Simulation summary

PBEsol predicts that Cd₂Gd₂NiPtGe₄ (No. 21) has a mixing enthalpy with respect to I-4m2 CdGdPtGe₂ and I-4m2 CdGdNiGe₂ of -3.991 meV/atom, a Hill-averaged Poisson ratio of 0.310, a vL (polycrystal) of 4.125 km/s, a speed of sound (shear waves, polycrystal) of 2.163 km/s and a ΘD (elastic) of 271.8 K.